Computed values

CH2CHCH2 adsorbed on Si-terminated IrSi(011) (axes b < a < c) with 15.3 Si per nm² adsorbed beforehand, in-plane cell area 1.57 nm² by rev-vdW-DF2 (remark: the surface itself rearranges; an adsorbed state may be short-lived; the layer is metastable) => q_Bader(ads) -1.74 e, work function change upon adsorption, ΔΦ -0.30 eV, largest harmonic frequency of the adsorbed species 2993 cm⁻¹